Simulation summary

Q: What does r2SCAN give for SnIr4Y2Ge3 (space group P-4m2, no. 115)?
A: The avg. Bader charge (Y) is 1.84 e, the avg. Bader charge (Ir) is -1.27 e, the avg. Bader charge (Sn) is 0.66 e and the avg. Bader charge (Ge) is 0.24 e.

Q: What does HSE06 give for CaTl2O4 (space group Cmcm, no. 63)?
A: The theoretical E_gap is 1.03 eV.

Task: estimate the r2SCAN+rVV10 result for PbLiCsCl4 (space group P21/m, no. 11).
Answer: average Bader volume per Cs atom 38.4 Å³, average Bader volume per Li atom 3.3 Å³, average Bader volume per Pb atom 23.6 Å³ and average Bader volume per Cl atom 32.9 Å³

Task: estimate the r2SCAN result for Sr3Al2Ge2 (space group Immm).
Answer: real part of the dielectric constant at a wavelength of 633 nm 11 and optical dielectric constant (imaginary part, 633 nm) 14

Task: estimate the r2SCAN result for ZnAgScLa (space group F-43m, no. 216).
Answer: volume per atom 23.5 Å³/atom

Q: What does r2SCAN give for PdNb5 (space group Cmmm, no. 65)?
A: The Nb 4d contribution to N(E_F) in states per eV per Nb atom is 0.75 and the Pd 4d contribution to N(E_F) in states per eV per Pd atom is 0.31.

Task: estimate the r2SCAN+rVV10 result for C14H10Br3N5O4 (space group P-1, no. 2).
Answer: energy above the hull (EAH) 245 meV per atom, atomisation energy per atom 4.99 eV per atom and mass density 2.12 g cm⁻³

Q: What does r2SCAN give for In3HgIr (space group Pm-3m, no. 221)?
A: The unscreened free-carrier plasma energy ħω_p is 2.83 eV, the lowest plasmon energy is 0.69 eV, the spectral width of the transmission window above the plasmon is 0.32 eV, the solar absorptance α_s (opaque) is 57 %, the T_vis of a 10 nm film is 20 % and the ⟨ε_2^inter⟩ (800–2500 nm) is 2.8.